| Compound | Symmetry | Method | E$_{form}$ [eV per atom] |
|---|---|---|---|
| C$_{6}$H$_{4}$BrNO$_{3}$ | P2$_{1}$/c | r2SCAN+rVV10 | -0.09 |